Calculated properties

| crystal | case | functional | remark | result |
|---|---|---|---|---|
| a single Sb adatom on Al(110) | - | transition-state theory on PBEsol with r2SCAN+rVV10's prefactor | the same calculation in r2SCAN+rVV10 missed its lab check on barriers | rate constant k<sub>hop</sub>(25 °C) per path, easiest direction 3.5 s⁻¹; rate constant k<sub>hop</sub>(100 °C) per path, easiest direction 710 s⁻¹; rate constant k<sub>hop</sub>(250 °C) per path, easiest direction 300000 s⁻¹; rate constant k<sub>hop</sub>(400 °C) per path, easiest direction 8.5e+06 s⁻¹ |
| gaseous WF5(NiPr2) | name: (diisopropylamido)pentafluorotungsten | ωB97M-V//ωB97X-D3(BJ) | the ion is at best metastable | E(cation//cation) − E(cation//neutral) -0.87 eV |
| a free-standing (100) film of 6 cation layers cut from polar orthorhombic (Pca21) HfO2 | polar axis c, 1×2 cell, bare, doped with 1 Ta for Hf and 1 N for O per 51 Å² cell, dopants in the second cation layer | one-shot HSE06 on r2SCAN+rVV10 orbitals and geometries | not checked against measurements; the doped film is only metastable | Ta incorporation energy (source: monoclinic TaON, sink: monoclinic HfO<sub>2</sub>) 0.329 eV per Ta |
| gas-phase abstraction Pt(CH3)2(cod) + Br → Pt(cyclo[CH2CH2CHCHCH2CHCHCH])(CH3)2 + HBr | cod: 1,5-cyclooctadiene | ωB97M-V//ωB97X-D3(BJ) | this method missed its lab check on transition metals' reaction enthalpies | ΔH<sub>rxn</sub> at 298 K 15.6 kJ/mol; free enthalpy of reaction Δ<sub>r</sub>G at 100 °C and 1 bar 0.9 kJ/mol; free enthalpy of reaction Δ<sub>r</sub>G at 200 °C and 1 bar -3.3 kJ/mol; free enthalpy of reaction Δ<sub>r</sub>G at 300 °C and 1 bar -7.5 kJ/mol; free enthalpy of reaction Δ<sub>r</sub>G at 400 °C and 1 bar -11.8 kJ/mol |
| reaction Rh(EtCp)(cod)* + O* → Rh(cyclo[C(CHCH3)CHCHCHCH])(cod)* + OH* on Rh(211) precovered with 7.9 O per nm² | 1.78 nm² cell, cod: 1,5-cyclooctadiene | harmonic transition-state theory on RPBE//rev-vdW-DF2 | the layer rearranges into a higher form than its reference, and a lower one may exist; may be too fast, as any rise to the separated fragments isn't counted | log₁₀(k<sub>1</sub>/s⁻¹), forward step, per site with θ = 1 for each adsorbed reactant, T = 200 °C -14.1; log₁₀(k<sub>1</sub>/s⁻¹), forward step, per site with θ = 1 for each adsorbed reactant, T = 300 °C -9.6; log₁₀(k<sub>1</sub>/s⁻¹), forward step, per site with θ = 1 for each adsorbed reactant, T = 400 °C -6.3 |
| hydroxylated wz-ZnO(0001) (5.6 μ-OH nm⁻²) | surface Zn atom (bonded to 4 O, and to F of the adsorbate; 1.0 Å below the adsorbate-free surface's top heavy atom) beside reacted NF3 (split into NO (with O from the slab, on O) and 3 × F (on Zn)), coverage 0.92 per nm² | PBEsol ΔSCF on r2SCAN+rVV10 geometries | its lab check passed, but had no case like this; the slab has an unscreened polarization field; the slab's own field lowers the top's lines by roughly 0.2 eV against the substrate's; other products may be lower | ΔBE(Zn 2p3/2) vs. the substrate peak -0.07 eV |
| nitrogen- and fluorine-codoped monoclinic ZrO<sub>2</sub>, space group P21/c, with N on 3.12% and F on 3.12% of anion sites | stress-free, Zr32O60N2F2 cell | DFT (LDA) | not checked against measurements | total energy difference with respect to the polar Pca2_1 polymorph -46.4 meV per formula unit |
| amorphous In-Ga-Zn oxide (In:Ga:Zn = 5:1:3) | O atom (bonded to 1 In, 1 Ga and 2 Zn; 2.79 Å from the defect) at an O vacancy (charge 0; the missing O was bonded to 2 In and 2 Zn; nearest metals Zn at 1.5 Å, In at 1.9 Å, In at 2.0 Å, Zn at 2.9 Å and Zn at 3.5 Å) | DFT (r2SCAN) | not checked against measurements; a learned potential made the glass; the structure isn't a minimum in HSE06; with the core hole its sign may differ | O 1s binding energy shift without final-state effects, relative to the O average in the defect-free film 0.41 eV; initial-state O 1s core-level binding energy shift relative to the same atom in the defect-free structure 0.13 eV |